First-principles data

Calculations on Mg2Cd2TeS3 (Cm) with SOGGA yield a calculated band gap of 1.10 eV. With r2SCAN, we obtain for the Pt_Pd defect in Ge2PdSrZn (I-4m2) (1 in 5) a substitution energy of -0.17 eV. With HSE06, we obtain for the (11-20) surface of KGeO6I (P312) (10.1 Å film) a calculated band gap of 2.91 eV. Calculations on SeTa2Te2 (C2/m) with LDA yield a density of states within about 0.2 eV of the Fermi level of 0.401 states/eV per atom. Calculations on the (11-20) surface plane of ordered Hg0.5Mg0.5Te (R3m) (9.2 Å film) with HSE06@PBE yield a calculated band gap of 1.97 eV. Calculations on the neutral V_Br defect (2-fold site) in Br6K2Ru (C2/m) (36-atom cell) with HSE06 yield a calculated gap between filled and empty levels of 0.420 eV, a net spin moment of the cell of 7 μB and a largest spin moment on one atom of 1.624 μB. Calculations on CoTa6W5 (Immm) with PET-OMat-S (machine-learned potential) yield a volume of 16.7 Å³ per atom. Calculations on a sheet of InGa2Te3 (Cm) (2 layers) with r²SCAN+D3(BJ) yield a mean electron mass of 0.28 electron masses. Calculations on the (11-20) surface plane of CaGe2LaNi4 (P-6m2) (8.1 Å film) with PBEsol yield a work function of 3.84 eV. Calculations on the Ta_Hf defect in HfPdSi (Pnma) (1 in 16) with HSE06 yield a substitution energy of 1.13 eV. With r²SCAN+SOC, we obtain for the (010) surface plane of S5Sc5Se (P-1) (5.5 Å film) a work function of 3.42 eV. Calculations on the S_N defect in InN2Ti4Zn (P-6m2) (1 in 8) with r²SCAN+D3(BJ)-ATM yield a substitution energy of 2.17 eV. With WC, we obtain for wurtzite-stannite Cu2GeHgS4 (Pmn21) (remark: doubtful: it includes the strain energy of another functional's geometry) an energy of formation of -0.41 eV per atom. With r2SCAN, we obtain for the neutral V_Si defect in SiY3 (Pnma) (32-atom cell, Y-rich) a defect formation energy of 0.76 eV. Calculations on Zn3TeSe2 (I212121) with HSE12 yield an onset of strong absorption (10 per μm) of 3.376 eV, a reflectance at 589 nm of 27.46 %, a refractive index at 589 nm of 3.200, an extinction coefficient at 589 nm of 0.078, a refractive index at 193 nm of 2.132 and an extinction coefficient at 193 nm of 2.573. Calculations on the Ag_Zn defect (next to 2 Pd and 10 Zn) in PdZn8 (I4/mmm) (1 in 24) with r2SCAN yield a density of states within about 0.4 eV of the Fermi level of 0.228 states/eV per atom. Calculations on the (110) surface plane of BaO3Pd (C2/m) (9.7 Å film) with PBEsol yield a surface energy of 0.46 J/m². Calculations on the (001) surface plane of PtY3 (Pnma) (12.9 Å film) with PBEsol yield a surface energy of 1.27 J/m². Experiment gives InP (F-43m) a surface energy of 0.86 J/m² ((110) face, fracture surface energy). With r2SCAN, we obtain for the (001) surface plane of InP (P42/mnm) (18.7 Å film) a surface energy of 0.70 J/m². Measurements on bulk Sb2Se1.5Te1.5 (alloy) find an optical gap of 0.09 eV (optical properties). Calculations on the (001) surface plane of ordered Sb2Se1.5Te1.5 (Immm) (10.8 Å film) with LDA yield a calculated band gap of 0.00 eV. With SOGGA11, we obtain for the I_Se defect (site 3 of 5) in Mo3Se7TeV (Cm) (1 in 28) (remark: doubtful: it includes the strain energy of another functional's geometry) a substitution energy of 0.72 eV. With HSE03, we obtain for the (110) surface plane of CoPtZn2 (Fm-3m) (6.2 Å film) a net moment of 0.47 μB per atom. With HSE06, we obtain for the (010) surface plane of HfP6Y5 (C2/m) (5.9 Å film) (remark: doubtful) a work function of 3.26 eV. Calculations on the (11-20) surface plane of Al3Co3Ni (R3m) (4.0 Å film) with r2SCAN yield a density of states within about 0.2 eV of the Fermi level of 0.573 states/eV per atom, a spin polarisation near the Fermi level of -22.48 % and a largest spin moment on one atom of 1.971 μB. With PBEsol, we obtain for the (11-20) surface plane of Al4CuTi2 (R3m) (7.0 Å film) a density of states within about 0.2 eV of the Fermi level of 0.835 states/eV per atom. Calculations on CuRh3 (R-3m) with PBEsol yield a volume of 13.1 Å³ per atom. With LDA (VWN), we obtain for the In_Ti defect in L12 Ir3Ti (Pm-3m) (1 in 8) a density of states within about 0.4 eV of the Fermi level of 0.777 states/eV per atom. With PBEsol, we obtain for CrRh4Ti5 (P4/mmm) a volume of 14.2 Å³ per atom. Calculations on the (010) surface plane of Ag2Ba4N (P21/m) (7.7 Å film) with optB88-vdW (remark: doubtful: the cells may differ in a second way, such as a distortion that only some of them made, so their differences needn't come from the stated change) yield a density of states within about 0.2 eV of the Fermi level of 0.680 states/eV per atom. With r2SCAN, we obtain for the Al_Sn defect (next to 2 S and 4 Se) in Pb5SSe7Sn3 (Pm) (1 in 6) (remark: doubtful: the result may have an error that comes from the set-up or the analysis) a mean distance from the doped site to its 6 nearest neighbours of 2.798 Å. Calculations on the neutral B_i defect in MoSi4Ti3 (Cmc21) (32-atom cell, from the pure elements) with HSE06 (remark: doubtful: it includes the strain energy of another functional's geometry) yield a defect formation energy of 1.12 eV. With r2SCAN, we obtain for the (001) surface plane of Ag3Al (C2/c) (4.7 Å film) a calculated band gap of 0.00 eV.